First-principles data

DFT-r2SCAN predicts that Zn2SnO4 (P4122) with W on 25% of the Sn sites (3.1×10²¹ cm⁻³) (periodic array of neutral dopants, at the undoped r2SCAN lattice, no spin-orbit coupling) (remark: not checked against measurements; dopant states pin the Fermi level, so the carrier count is an estimate) has a mean energy of the second-lowest majority-spin W d level in the conduction band (above the valence band edge) of 3.52 eV, a bottom of the second-lowest majority-spin W d level in the conduction band (above the valence band edge) of 3.25 eV, a top of the second-lowest majority-spin W d level in the conduction band (above the valence band edge) of 3.77 eV, a filling of the second-lowest majority-spin W d level in the conduction band of 0.0 % and a share on W of the second-lowest majority-spin W d level in the conduction band of 71 %.